Q: What does HSE06 give for the point defect Si_i in ordered InAs0.25P0.75 (P-43m, #215) (alloy with an ordered atomic arrangement) (remark: this charge state isn't settled)?
A: The dNN(Si–P) at q = +2 is 2.45 angstrom and the dNN(Si–P) at q = 0 is 2.27 angstrom.